| crystal | symmetry | functional | result |
|---|---|---|---|
| Rb3Li2PuF9 | P-3m1 | r2SCAN+U | 2p-projected electron count per F site in the occupied bands 5.6; centroid of the occupied F 2p PDOS (E_VBM = 0) -2.41 eV |
| monoclinic PaTl2KI8 | P2/m | r2SCAN+rVV10 | 3p-projected electron count per K site in the occupied bands 6.0; centroid of the occupied K 3p PDOS (E_VBM = 0) -13.27 eV; 6s-projected electron count per Tl site in the occupied bands 1.9; centroid of the occupied Tl 6s PDOS (E_VBM = 0) -4.10 eV; 6p-projected electron count per Tl site in the occupied bands 1.0; 6d-projected electron count per Pa site in the occupied bands 2.8 |
| PtB2S4O16 | P-1 | r2SCAN+rVV10 | 2p-projected electron count per O site in the occupied bands 4.6; centroid of the occupied O 2p PDOS (E_VBM = 0) -4.70 eV |
| tetragonal SnZn2Ba5 | I4/mcm | r2SCAN | 5p-projected electron count per Ba site in the occupied bands 6.0; occupied Ba 5p band centre relative to E_F -14.46 eV; 3d-projected electron count per Zn site in the occupied bands 10; occupied Zn 3d band centre relative to E_F -7.12 eV; 5s-projected electron count per Sn site in the occupied bands 1.8; occupied Sn 5s band centre relative to E_F -6.54 eV |
| tetragonal Fe2SrP2 | I4/mmm | r2SCAN | 3d-projected electron count per Fe site in the occupied bands 6.8; occupied Fe 3d band centre relative to E_F -2.78 eV; 3p-projected electron count per P site in the occupied bands 4.2; occupied P 3p band centre relative to E_F -3.90 eV |
| SnP4O12 | Pbcn | r2SCAN | 5s-projected electron count per Sn site in the occupied bands 0.6; centroid of the occupied Sn 5s PDOS (E_VBM = 0) -8.73 eV; 5p-projected electron count per Sn site in the occupied bands 0.9; centroid of the occupied Sn 5p PDOS (E_VBM = 0) -6.13 eV; 3p-projected electron count per P site in the occupied bands 1.1; centroid of the occupied P 3p PDOS (E_VBM = 0) -5.98 eV |
| orthorhombic Ni2La3Ge7 | Cmmm | r2SCAN | 5d-projected electron count per La site in the occupied bands 2.3; occupied La 5d band centre relative to E_F -2.92 eV; 4f-projected electron count per La site in the occupied bands 0.2; occupied La 4f band centre relative to E_F -1.64 eV; 3d-projected electron count per Ni site in the occupied bands 8.9; occupied Ni 3d band centre relative to E_F -2.30 eV |
| orthorhombic CoYGe3 | Cmmm | r2SCAN | 4d-projected electron count per Y site in the occupied bands 2.1; occupied Y 4d band centre relative to E_F -2.79 eV; 3d-projected electron count per Co site in the occupied bands 8.0; occupied Co 3d band centre relative to E_F -1.76 eV; 4s-projected electron count per Ge site in the occupied bands 1.4; occupied Ge 4s band centre relative to E_F -8.93 eV |